Simulation summary

At the PET-OMat-S (machine-learned potential) level, Al₂CO (aluminium monoxycarbide) (R-3m, No. 166) ((10-10) biaxial strain, ε = +2.25%) shows an energy relative to the unstrained cell of 11.83 meV/atom and a mean in-plane stress, positive in tension of 7.846 GPa.

At the PBEsol level, BIn₃N₃P (P3m1, No. 156) ((11-20) biaxial strain, ε = +2%) shows an energy relative to the unstrained cell of 9.931 meV/atom and a mean in-plane stress, positive in tension of 5.364 GPa.

At the LDA level, Cd₂HgSeTe₂ (Cm, No. 8) (sheared by +2.25% between the [001] and [010] axes) shows an energy relative to the unstrained cell of 1.028 meV/atom and a shear stress of 0.477 GPa.

At the PET-MAD-S 1.6 (machine-learned potential) level, Al₂Se₅ (I4/m, No. 87) ((001) biaxial strain, ε = -0.5%) shows an energy relative to the unstrained cell of 0.168 meV/atom and a mean in-plane stress, positive in tension of -0.216 GPa.